Simulation summary

## wurtzite AlN [P63mc], Cd on Al's site, charge +1, spin 1, about C1 symmetry, nucleus: N with 3 Al at 1.85 to 1.90 Å and 1 Cd at 2.11 Å, 3.47 Å from the atom with the most spin
PBEsol on HSE06 geometries results
isotropic ¹⁴N hyperfine coupling a: 2.29 MHz
axial ¹⁴N hyperfine coupling b (A∥ = a + 2b): 5.02 MHz
quadrupole coupling eQVzz/h of ¹⁴N: 2.41 MHz
net spin on the atom (in its Voronoi cell): 0.242 electrons